Computed values

Within DFT (r2SCAN), a silver-for-palladium substitution (site 2 of 2) in Co3NiPd4 in P-6m2, hexagonal (with 6.25% silver) is found to have a density of states within about 0.4 eV of the Fermi level of 0.967 states/eV per atom, a spin polarisation near the Fermi level of -67.73 %, a net spin moment of the cell of 31.22 μB and a largest spin moment on one atom of 2.196 μB.
CGa2Ti6 in P-62m, hexagonal was studied in DFT (r2SCAN), where its density of states within about 0.4 eV of the Fermi level equals 0.765 states/eV per atom.
Within DFT (r2SCAN), an aluminum-for-tantalum substitution in AlB2-type B2Ta (with 5.56% aluminum) is found to have a density of states within about 0.4 eV of the Fermi level of 0.303 states/eV per atom.
Within DFT (PBEsol), IrNaO6Pb2 in R3, rhombohedral is found to have a density of states within about 0.4 eV of the Fermi level of 0.388 states/eV per atom.
P substituting for Ru in RuO2 in P42/mnm (12.5% P) was studied in DFT (r2SCAN), where its density of states within about 0.4 eV of the Fermi level equals 0.584 states/eV per atom.
A nickel-for-rhodium substitution in A15 Cr3Rh (1-in-8 replacement) was studied in rev-vdW-DF2, where its density of states within about 0.4 eV of the Fermi level equals 1.431 states/eV per atom.
Within DFT (LDA), an aluminum-for-silicon substitution in Mn5Si3-type Si3Y5 (1-in-12 replacement) is found to have a density of states within about 0.4 eV of the Fermi level of 0.712 states/eV per atom.
Within DFT (LDA), a neutral Hf vacancy in Hf2ZnC in R-3m (28-atom cell) is found to have a density of states within about 0.4 eV of the Fermi level of 0.454 states/eV per atom.